Simulation summary

When ZnCd₂Se₂S (space group Cmc2₁) is calculated with r2SCAN+rVV10, the √⟨u²⟩ per Cartesian component for Cd at 298 K is 0.137 Å, the √⟨u²⟩ per Cartesian component for Zn at 298 K is 0.122 Å, the √⟨u²⟩ per Cartesian component for Se at 298 K is 0.118 Å and the √⟨u²⟩ per Cartesian component for S at 298 K is 0.111 Å.
When RhScMgO₄ (space group Imma) is calculated with r2SCAN, the √⟨u²⟩ per Cartesian component for Mg at 298 K is 0.074 Å, the √⟨u²⟩ per Cartesian component for Sc at 298 K is 0.070 Å, the √⟨u²⟩ per Cartesian component for Rh at 298 K is 0.056 Å and the √⟨u²⟩ per Cartesian component for O at 298 K is 0.072 Å.
When GaSnO₄B (space group Pnma) is calculated with r2SCAN, the √⟨u²⟩ per Cartesian component for Ga at 298 K is 0.070 Å, the √⟨u²⟩ per Cartesian component for Sn at 298 K is 0.080 Å, the √⟨u²⟩ per Cartesian component for B at 298 K is 0.074 Å and the √⟨u²⟩ per Cartesian component for O at 298 K is 0.081 Å.
We ran r2SCAN on GaScO₃ (space group R3̄) and found that its √⟨u²⟩ per Cartesian component for Sc at 298 K is 0.064 Å, its √⟨u²⟩ per Cartesian component for Ga at 298 K is 0.062 Å and its √⟨u²⟩ per Cartesian component for O at 298 K is 0.070 Å.
We ran r2SCAN on VKOF₄ (space group P2₁/c) and found that its √⟨u²⟩ per Cartesian component for K at 298 K is 0.169 Å, its √⟨u²⟩ per Cartesian component for V at 298 K is 0.132 Å, its √⟨u²⟩ per Cartesian component for O at 298 K is 0.178 Å and its √⟨u²⟩ per Cartesian component for F at 298 K is 0.166 Å.
When ZnCdO₂ (space group P3m1) is calculated with r2SCAN, the √⟨u²⟩ per Cartesian component for Cd at 298 K is 0.112 Å, the √⟨u²⟩ per Cartesian component for Zn at 298 K is 0.097 Å and the √⟨u²⟩ per Cartesian component for O at 298 K is 0.102 Å.
We ran r2SCAN on Rb2Co3S4 (space group Ibam) and found that its √⟨u²⟩ per Cartesian component for Rb at 298 K is 0.141 Å, its √⟨u²⟩ per Cartesian component for Co at 298 K is 0.109 Å and its √⟨u²⟩ per Cartesian component for S at 298 K is 0.112 Å.
When rhombohedral CrBr₃ is calculated with r2SCAN+U+rVV10, the √⟨u²⟩ per Cartesian component for Cr at 298 K is 0.107 Å and the √⟨u²⟩ per Cartesian component for Br at 298 K is 0.123 Å.
We ran r2SCAN+rVV10 on In₂Bi₄S₉ (space group P3̄c1) and found that its √⟨u²⟩ per Cartesian component for Bi at 298 K is 0.119 Å, its √⟨u²⟩ per Cartesian component for In at 298 K is 0.116 Å and its √⟨u²⟩ per Cartesian component for S at 298 K is 0.119 Å.
We ran r2SCAN on NiCo₃Si₈ (space group Pm3̄m) and found that its √⟨u²⟩ per Cartesian component for Co at 298 K is 0.060 Å, its √⟨u²⟩ per Cartesian component for Ni at 298 K is 0.064 Å and its √⟨u²⟩ per Cartesian component for Si at 298 K is 0.066 Å.
When Na₂ZnO₄H₄ (space group P2₁/c) is calculated with r2SCAN, the √⟨u²⟩ per Cartesian component for Na at 298 K is 0.129 Å, the √⟨u²⟩ per Cartesian component for Zn at 298 K is 0.114 Å, the √⟨u²⟩ per Cartesian component for O at 298 K is 0.128 Å and the √⟨u²⟩ per Cartesian component for H at 298 K is 0.181 Å.
When UOs2Si2 (space group I4/mmm) is calculated with r2SCAN, the √⟨u²⟩ per Cartesian component for U at 298 K is 0.066 Å, the √⟨u²⟩ per Cartesian component for Os at 298 K is 0.056 Å and the √⟨u²⟩ per Cartesian component for Si at 298 K is 0.063 Å.